First-principles data

compound	symmetry	system	method	remark	formation energy [eV/atom]
Mo3TaC2N2	R-3m	-	r2SCAN	-	-0.25
Pb₂Ga₂O₅	Immm	-	SOGGA	-	-1.23
Co2Si3Ge	Pn-3m	-	MACE-MPA-0 (machine-learned potential)	-	-0.38
Pd₈Ge	I4/mmm	-	r2SCAN	-	-0.17
CdHgSe₂	Imma	-	PET-OMAD-S (machine-learned potential)	-	-0.29
Ca₂Ag₂Ni₇Au	Pm	-	MACE-MPA-0 (machine-learned potential)	-	-0.11
Pd₈Zn₂P	C2/m	-	PET-OMat-S (machine-learned potential)	-	-0.40
TiPbSe	P4/nmm	-	LDA	-	-0.34
Y₅Ti₃N₈	R3̄m	C2/m order with 50% unlike pairs	r2SCAN+SOC	doubtful: it includes the strain energy of another functional's geometry	-1.82
La₃Al₁₅Hf₅O₃₇	Cc	-	r2SCAN+D3(BJ)	doubtful: the cell isn't fully relaxed	-3.38
CaPdGa	P2₁/c	-	rev-vdW-DF2	doubtful: it includes the strain energy of another functional's geometry	-0.74
Li₂TaO₃	C2/c	-	r2SCAN	-	-2.58
Zr₂MoC₂	P4/mbm	-	PBEsol	-	-0.43
Sr₄Sb₂S	I4/mmm	-	PBEsol	-	-1.27
VNbO4	P-4m2	-	r2SCAN	-	-2.75
Ge₂BiNbO₆	R3	-	optB88-vdW	doubtful: it includes the strain energy of another functional's geometry	-1.75
Pb₃Hf₂S₇	I4/mmm	-	vdW-DF	doubtful: it includes the strain energy of another functional's geometry	-1.17
LaMoO₄	C2/c	-	r2SCAN	-	-2.94
NaHg₂GaS₄	I4̄2m	-	HSE06	-	-0.63
Nb₂Fe₃Mo	R3̄m	-	HSE06	-	0.73
Sn₇S₆Te	R3̄m	-	PET-MAD-S 1.6 (machine-learned potential)	-	-0.39
MgHf₂Ni₄Al	P3̄m1	-	r2SCAN	-	-0.47
Mn₄C₃O	Cmmm	-	PBEsol	-	-0.19
TaW₄TiN₆	P6̄m2	-	MACE-MPA-0 (machine-learned potential)	-	-0.61